Computed values

YInGa2O6 (space group R3) by HSE06@PBE → calculated maximum gap around the Fermi energy 3.663 eV, calculated ε(lowest unoccupied) − ε(highest occupied) 3.663 eV